Simulation summary

| Compound | Theory | Remark | Result |
|---|---|---|---|
| Nb diffusion along the Σ11 (113)[1-10] symmetric tilt grain boundary in fcc Rh | RPBE | the same calculation in r2SCAN missed its lab check | [1-10] diffusion activation energy, migration plus any defect formation 2.14 eV; [33-2] diffusion activation energy, migration plus any defect formation 3.03 eV; activation energy in the easiest direction minus the bulk value -1.29 eV; activation energy in the easiest direction minus the bulk value, plus the segregation energy -1.32 eV |
| Ta diffusion along the Σ9 (114)[1-10] STGB in bcc Mo | PBEsol | the same calculation in r2SCAN missed its lab check; may depend on the cell's width | [1-10] diffusion activation energy, migration plus any defect formation 3.29 eV; activation energy in the easiest direction minus the bulk value -1.01 eV; activation energy in the easiest direction minus the bulk value, plus the segregation energy -1.42 eV |